According to DFT-PBEsol, a (110)-oriented Al1 Mn1 Ru1 Ti1 surface [F-43m, #216] (4.2 Å thin film) (remark: doubtful) has a surface formation energy of 2.32 J/m2.